Calculated properties

H1 I1 O1 Sr1 (11-20) surface (P63mc, hexagonal), 4.2 Å thick film
functional: HISS
calculated direct band gap: 5.443 eV